substitutional Ni on the Al site at the Σ3 (112)[1-10] symmetric tilt grain boundary of CsCl-type NiAl, substituting on the most compressed Al site, one antisite atom per 0.80 nm²
functional: r2SCAN
remark: not checked against measurements
impurity segregation energy with respect to a substitutional lattice site in bulk NiAl (negative if bound): 0.01 eV